Calculated properties

DFT (PBE) gives monoclinic Zr3VB4 (Pm) an electronic DOS in a window of about ±0.2 eV centered on the Fermi energy of 0.612 states/eV per atom.
DFT (PBE) gives rhombohedral Ge5SiN8 (R-3m) (+0.75% isotropic strain within the (11-20) plane) a V/N of 10.1 Å³ per atom.
DFT (PBEsol) predicts that rock-salt TaC (Fm-3m) (-1.5% [001] uniaxial strain) (remark: without LO-TO splitting) has a highest Γ-point phonon frequency of 615 cm-1.
HSE06@PBE predicts that a nanosheet of SnS2 (under an in-plane biaxial strain of +3%) has a VBM depth below vacuum of 7.51 eV.
GFN1-xTB (tight binding) gives monoclinic SnSi5C2 (Cm) (+3% isotropic strain within the (001) plane) a V/N of 17.7 Å³ per atom.
Stillinger-Weber (force field) predicts that monoclinic CdZnSeTe (Pm) (-1% isotropic strain within the (001) plane) has an elastic strain energy of 1.743 meV atom⁻¹ and a mean in-plane stress (negative in compression) of -1.010 GPa.
DFT (PBEsol) gives cubic SrSe (Fm-3m) (with the lattice vectors of CaSe) a ⟨ε∞⟩ of 6.050, a direction-averaged n(0) of 2.460 and an optical anisotropy Δn (ne − no) of 0.000. Experimentally, unstrained SrSe (rock-salt, Fm-3m) has an electronic permittivity of 4.8.
DFT (PBEsol) gives trigonal Zn2SeTe (P3m1) (+2% [0001] uniaxial strain) a calculated band gap of 0.27 eV. In the lab, unstrained ZnSe0.5Te0.5 (alloy, F-43m) shows a band gap of 2.3 eV.
PBEsol+D3(BJ) predicts that Ge3N4 (P31c) (+1% biaxial strain in the (0001) plane) has a ⟨ε∞⟩ of 5.020.
SevenNet-l3i5 (machine-learned potential) predicts that orthorhombic BaSnZr2O6 (Pmm2) has a modulus of rigidity (Hill average) of 51.54 GPa, a Hill Young's modulus EH of 134.0 GPa, a Poisson's ratio (Voigt–Reuss–Hill average) of 0.300, a longitudinal acoustic velocity (polycrystalline average) of 5.590 km s⁻¹, a speed of sound (shear waves, polycrystal) of 2.986 km s⁻¹ and a Debye temperature from elastic constants of 399.5 K.
DFT-LDA predicts that a nanosheet of Bi2SeTe2 has a calculated band gap of 1.00 eV.
r2SCAN meta-GGA predicts that a nanosheet of Sn2SbPCl2 (with the lattice vectors of Sn2AsPCl2) (remark: doubtful) has a VBM depth below vacuum of 4.98 eV.
MS2 gives monoclinic ZrWSn2Se4S4 (C2/m) (-0.75% isotropic strain within the (100) plane) (remark: doubtful: the average over energy may be far from the value at the Fermi level itself, and can even change the other way) an electronic DOS in a window of about ±0.4 eV centered on the Fermi energy of 0.427 states/eV per atom.
DFT (PBEsol) predicts that tetragonal MgPbO2 (P4mm) (under 3 GPa pressure) has a V/N of 15.3 Å³ per atom.
DFT (PBEsol) gives orthorhombic BVO4 (Cmmm) (under 15 GPa pressure) an electronic DOS in a window of about ±0.2 eV centered on the Fermi energy of 0.136 states/eV per atom.
DFT (PBE) gives rock-salt SiC (Fm-3m) (remark: doubtful: it includes the strain energy of another functional's geometry) a ΔHf of 0.51 eV atom⁻¹. As measured, SiC (phase not stated) has a formation enthalpy of -65.3 kJ/mol (298 K).